First-principles data

Formula & Space group & Functional & Volume per atom [Å^3/atom] \\
\hline
half-Heusler LiMgBi & F$\bar{4}$3m & r²SCAN & 26.1 \\
monoclinic TiV$_5$Co$_5$Ir & Cm & PET-OMat-S (machine-learned potential) & 12.7 \\
tetragonal YBiSe & P4/nmm & r²SCAN & 27.1 \\
monoclinic BaGdS$_2$ & C2/m & PET-OMat-S (machine-learned potential) & 26.9 \\
tetragonal Na$_2$BeGeSe$_4$ & I$\bar{4}$ & MACE-MPA-0+D3(BJ) (machine-learned potential) & 23.1 \\
tetragonal ZrTi$_2$In$_5$ & I4/mmm & PBEsol & 20.0 \\
rhombohedral BaSr$_3$O$_3$ & R3m & MACE-MPA-0 (machine-learned potential) & 29.0 \\
SrPd2P4 & I4/mmm & PBEsol & 19.0 \\